Simulation summary

HSE06 on r²SCAN+rVV10 geometries predicts that B3-type Al0.75Sc0.25N with cation-site occupancies of 8.33% Zn and 8.33% Si (stress-free, one quasi-random Al28Sc12Si4Zn4N48 cell) (remark: not checked against measurements) has a ΔE_v relative to wurtzite (anion alignment) of 0.12 eV and a CBM offset from the wurtzite phase with alignment at the anions of -0.47 eV.
HSE06 on r²SCAN+rVV10 geometries predicts that zinc blende AlN with Mg on 12.5% of the cation sites and Sn on 12.5% of the cation sites (stress-free, one quasi-random Al36Mg6Sn6N48 cell) (remark: not checked against measurements) has a ΔE_v relative to wurtzite (anion alignment) of -0.30 eV and a CBM offset from the wurtzite phase with alignment at the anions of 0.06 eV.
HSE06 on r²SCAN+rVV10 geometries predicts that cation-anion co-doped bulk GaN in the graphite-like hexagonal phase (sheets held planar, Mg replacing 2.08% of cations and O replacing 2.08% of anions) (stress-free, one quasi-random Ga47MgN47O cell) (remark: not checked against measurements) has a ΔE_v relative to wurtzite (anion alignment) of 0.50 eV and a CBM offset from the wurtzite phase with alignment at the anions of 0.01 eV.
HSE06 on r²SCAN+rVV10 geometries gives layered hexagonal GaN (layers constrained to be planar) with 50% of the cations replaced by Sc atoms that fill adjacent basal planes one after another (stress-free, Ga24Sc24N48 cell) (remark: not checked against measurements) a ΔE_v relative to wurtzite (anion alignment) of 0.57 eV and a CBM offset from the wurtzite phase with alignment at the anions of 0.16 eV.
HSE06 on r²SCAN+rVV10 geometries gives B3-type GaN with cation-site occupancies of 16.7% Ca and 16.7% Si (stress-free, one quasi-random Ga32Ca8Si8N48 cell) (remark: not checked against measurements) a ΔE_v relative to wurtzite (anion alignment) of -0.15 eV and a CBM offset from the wurtzite phase with alignment at the anions of -0.10 eV.
HSE06 on r²SCAN+rVV10 geometries gives ZB AlN containing 50% lutetium (cation basis) (stress-free, one quasi-random Al24Lu24N48 cell) (remark: not checked against measurements) a ΔE_v relative to wurtzite (anion alignment) of -0.06 eV and a CBM offset from the wurtzite phase with alignment at the anions of -0.29 eV.
HSE06 on r²SCAN+rVV10 geometries predicts that zinc blende ZnO with Mg on 25% of the cation sites (stress-free, one quasi-random Zn36Mg12O48 cell) (remark: not checked against measurements) has a ΔE_v relative to wurtzite (anion alignment) of -0.02 eV and a CBM offset from the wurtzite phase with alignment at the anions of -0.10 eV.
HSE06 on r²SCAN+rVV10 geometries predicts that GaN in the NaCl (B1) structure containing 2.08% boron on the metal sites (stress-free, one quasi-random Ga47BN48 cell) (remark: not checked against measurements) has a ΔE_v relative to wurtzite (anion alignment) of 0.16 eV and a CBM offset from the wurtzite phase with alignment at the anions of -1.10 eV.
HSE06 on r²SCAN+rVV10 geometries predicts that layered hexagonal (held flat) GaN with Y on 33.3% of the cation sites (stress-free, one quasi-random Ga32Y16N48 cell) (remark: not checked against measurements) has a ΔE_v relative to wurtzite (anion alignment) of 0.71 eV and a CBM offset from the wurtzite phase with alignment at the anions of -0.10 eV.
HSE06 on r²SCAN+rVV10 geometries predicts that layered hexagonal Al0.75Sc0.25N with Hf donors on 12.5% of the cation sublattice and compensating metal-site vacancies on 4.17% of it, flat layers imposed (stress-free, one quasi-random Al28Sc12Hf6N48 cell) (remark: not checked against measurements) has a ΔE_v relative to wurtzite (anion alignment) of 0.59 eV and a CBM offset from the wurtzite phase with alignment at the anions of -0.24 eV.
HSE06 on r²SCAN+rVV10 geometries predicts that ZnO with 50% cation-site Cd doping in the layered-hexagonal (h-BN-type) phase, layers held planar (stress-free, one quasi-random Zn24Cd24O48 cell) (remark: not checked against measurements) has a ΔE_v relative to wurtzite (anion alignment) of -0.03 eV and a CBM offset from the wurtzite phase with alignment at the anions of 0.02 eV.
HSE06 on r²SCAN+rVV10 geometries gives ZB Al0.67Sc0.33N containing 4.17% boron (cation basis) (stress-free, one quasi-random Al30Sc16B2N48 cell) (remark: not checked against measurements) a ΔE_v relative to wurtzite (anion alignment) of -0.44 eV and a CBM offset from the wurtzite phase with alignment at the anions of -0.54 eV.
HSE06 on r²SCAN+rVV10 geometries predicts that rock salt AlN with Sc on 25% of the cation sites (stress-free, one quasi-random Al36Sc12N48 cell) (remark: not checked against measurements) has a ΔE_v relative to wurtzite (anion alignment) of 1.10 eV and a CBM offset from the wurtzite phase with alignment at the anions of -0.73 eV.
HSE06 on r²SCAN+rVV10 geometries predicts that layered hexagonal GaN (layers constrained to be planar) with 25% of the cations replaced by Sc atoms that fill adjacent basal planes one after another (stress-free, Ga36Sc12N48 cell) (remark: not checked against measurements) has a ΔE_v relative to wurtzite (anion alignment) of 0.49 eV and a CBM offset from the wurtzite phase with alignment at the anions of -0.50 eV.
HSE06 on r²SCAN+rVV10 geometries predicts that zinc blende Al0.75Sc0.25N with B on 2.08% of the cation sites (stress-free, one quasi-random Al35Sc12BN48 cell) (remark: not checked against measurements) has a ΔE_v relative to wurtzite (anion alignment) of -0.02 eV and a CBM offset from the wurtzite phase with alignment at the anions of -0.74 eV.
HSE06 on r²SCAN+rVV10 geometries gives AlN in the flat-layer P6_3/mmc-type hexagonal structure (planarity imposed), with Li on 16.7% and V on 16.7% of cation sites (stress-free, one quasi-random Al32Li8V8N48 cell) (remark: not checked against measurements; an electronic state is unsure) a ΔE_v relative to wurtzite (anion alignment) of -0.28 eV and a CBM offset from the wurtzite phase with alignment at the anions of -0.13 eV.